DFT results

| Compound | Space group | System | Method | Remark | Result | experiment |
|---|---|---|---|---|---|---|
| GaSb | - | ε_biax = +1.6% in the (111) plane | HSE | - | theoretical minimum direct band gap 0.516 eV | unstrained GaSb (sphalerite, F-43m): band gap = 0.72 eV (at Γ) |
| PbCd5Te5S | R3, no. 146 | - | r²SCAN | doubtful | total (electronic + ionic) dielectric constant 12.7 | - |
| Ru3CN2 | Amm2, no. 38 | - | PET-OMat-S (machine-learned potential) | - | atomic volume 10.8 A^3/atom | - |
| CuGaSn2O6 | R3, no. 146 | - | r²SCAN | - | unit-cell edge length a 5.311 Å; c 13.88 Å; mass per unit volume 6.859 g/cm3; average nearest-neighbor distance 2.007 Å | - |